DFT results

r2SCAN+D3(BJ) run on Ac₂MgO₄ in I4/mmm, tetragonal finished: computed largest spacing between adjacent energy levels near the Fermi level = 2.977 eV, computed highest occupied to lowest unoccupied eigenvalue gap = 2.977 eV
PBEsol run on BaCrO₄Sr in P2₁/m, monoclinic finished: lowest optical phonon frequency at Γ (imaginary shown as negative) = -67.44 cm⁻¹
vdW-DF-C09 run on V3Ru5 in Pbam, (100) surface, 7.8 Å film finished: near-Fermi-level density of states (DOS, window half-width ≈ 0.2 eV) = 0.911 states/eV per atom
HISS run on BiFS in Pnma, orthorhombic, tin substitutional on bismuth, 1/8 substitution finished: computed largest spacing between adjacent energy levels near the Fermi level = 1.048 eV, computed highest occupied to lowest unoccupied eigenvalue gap = 0.870 eV, net spin magnetisation per cell = 1 μ_B, largest single-site spin moment (m_max) = 0.215 μ_B
LDA run on BaMnRhP2 in I-4m2, neutral P vacancy, 25-atom cell finished: near-Fermi-level density of states (DOS, window half-width ≈ 0.4 eV) = 0.626 states/eV per atom, spin polarisation near the Fermi level = -23.46 %, net spin magnetisation per cell = 4.916 μ_B, largest single-site spin moment (m_max) = 2.698 μ_B
MACE-MPA-0 (machine-learned potential) run on B₄Co₂Ti in Immm, orthorhombic, neutral boron vacancy (3-fold site), 35-atom supercell, referenced to the pure elements finished: formation energy = 1.95 eV
HSEsol run on TiV₂, thin (101̄0)-oriented layer, ≈13-Å-thick layer finished: near-Fermi-level density of states (DOS, window half-width ≈ 0.2 eV) = 1.101 states/eV per atom
MACE-MPA-0 (machine-learned potential) run on Fe₃Mg₂Sn in R3̄m, rhombohedral, cadmium substitutional on magnesium, 1/8 substitution finished: substitutional energy = 0.51 eV
optPBE-vdW run on IrCoCuAl in F-43m, (110) surface, 8.2 Å film finished: near-Fermi-level density of states (DOS, window half-width ≈ 0.2 eV) = 1.064 states/eV per atom, spin polarisation near the Fermi level = -57.48 %, largest single-site spin moment (m_max) = 1.520 μ_B
PBEsol run on MnGa2O4 in C2/m (remark: not the ground state) finished: arithmetic mean of the Voigt and Reuss shear moduli = 48.42 GPa, Young's modulus (Voigt–Reuss–Hill average) = 131.8 GPa, largest single-site spin moment (m_max) = 4.253 μ_B, VRH Poisson's ratio = 0.361, isotropic aggregate VP = 6.242 km s⁻¹, polycrystalline transverse sound velocity = 2.910 km s⁻¹; vs experiment: MnGa2O4 (spinel, Fd-3m): ordered moment = 3.6 μB (for Mn, Mn2+ on tetrahedral A sites, neutron diffraction)
PET-OMat-S (machine-learned potential) run on Sc5GeTe4 in I4/m finished: E_f = -1.10 eV atom⁻¹
r2SCAN run on BaOsFeO6 in P312, neutral O vacancy, 27-atom cell finished: largest single-site spin moment (m_max) = 2.732 μ_B
mBEEF run on BiGa₃ in P4mm, tetragonal, germanium substitutional on gallium (next to 4 Bi and 4 Ga), 1/24 substitution finished: near-Fermi-level density of states (DOS, window half-width ≈ 0.4 eV) = 0.427 states/eV per atom
r2SCAN+SOC run on Ga₃TaV₄ in Immm, orthorhombic finished: near-Fermi-level density of states (DOS, window half-width ≈ 0.2 eV) = 0.592 states/eV per atom
PBEsol run on AuFe₂Pd₃ in P4/mmm, tetragonal finished: E_f = -0.06 eV atom⁻¹
HSE06 run on Al₂Mg₃Pd₄ in P3̄m1, trigonal, cadmium substitutional on palladium (8-fold site), 1/16 substitution (remark: doubtful) finished: substitutional energy = 2.08 eV
PBEsol run on AuFe₂Zr₃ in P4/mmm, tetragonal, (101) slab, 5.9 Å thick film (remark: doubtful) finished: total magnetic moment per atom = 0.16 μ_B/atom
vdW-DF2 run on RbCdZrF7 in Cmcm, Ba substituting for Rb, 1 in 4 finished: computed largest spacing between adjacent energy levels near the Fermi level = 4.901 eV, computed highest occupied to lowest unoccupied eigenvalue gap = 0.000 eV
PET-OMAD-S (machine-learned potential) run on CaZnGa3 in I-4m2 finished: E_f = -0.40 eV atom⁻¹
SG4 run on AuCoCu₄Sn₆ in C2/m, monoclinic, (100) slab, 18.7 Å thick film finished: E_vac − EF = 4.40 eV
AM05 run on AuLa₂Mg₄Pd in Amm2, orthorhombic, nickel substitutional on gold, 1/4 substitution finished: near-Fermi-level density of states (DOS, window half-width ≈ 0.4 eV) = 0.618 states/eV per atom
r2SCAN run on Fe₂GePY in I4mm, tetragonal finished: cell parameter a = 3.899 Å, lattice parameter c = 9.661 Å
rev-vdW-DF2 run on Janus SSeSn, freestanding sheet, number of layers: 2 (remark: doubtful) finished: ionization potential (IP) = 6.54 eV
SevenNet-0 (machine-learned potential) run on ordered HfS₀.₅Se₁.₅, antimony substitutional on selenium (site 1 of 3) in a sheet, 1/18 substitution finished: substitutional energy = 2.00 eV
PBEsol run on ordered NbW₀.₅Mo₀.₅ in P4/mmm, tetragonal, neutral interstitial carbon, 32-atom supercell, referenced to the pure elements finished: formation energy = 0.31 eV
r2SCAN+D3(BJ)-ATM run on NaO in Cmce, orthorhombic, (110) slab, 4.3 Å thick film finished: computed Eg^dir = 2.392 eV
MACE-MPA-0 (machine-learned potential) run on Ta3Mo3Si8 in Amm2 finished: arithmetic mean of the Voigt and Reuss shear moduli = 135.5 GPa, Young's modulus (Voigt–Reuss–Hill average) = 342.3 GPa, highest phonon frequency at q = 0 for the cell used in the calculation = 355.4 cm⁻¹, mixing enthalpy with respect to I4/mmm Mo₃Si₄ and I4/mmm Ta₃Si₄ = -4.493 meV atom⁻¹, VRH Poisson's ratio = 0.263, isotropic aggregate VP = 6.964 km s⁻¹
r2SCAN run on CuRhSnTi in F4̄3m, cubic, (110) slab, 8.8 Å thick film finished: surface energy = 1.50 J/m2
vdW-DF-cx run on spinel Ga₂O₄Zn in Fd3̄m, cubic finished: computed largest spacing between adjacent energy levels near the Fermi level = 2.549 eV, computed highest occupied to lowest unoccupied eigenvalue gap = 2.549 eV
PBEsol run on As₄Fe in C2/m, monoclinic, (110) slab, 10.5 Å thick film finished: computed bandgap energy = 0.00 eV
TM run on Al₂Au₂U in Cmme, orthorhombic (remark: not the ground state) finished: total magnetic moment per atom = 0.51 μ_B/atom
HSE06 run on BiCa₂F in P2₁/c, monoclinic, (001) slab, 10.3 Å thick film finished: average nearest-neighbor distance ⟨dNN⟩ = 2.532 Å, distance between the top and bottom atomic planes of the slab = 8.614 Å, shortest interatomic distance = 2.195 Å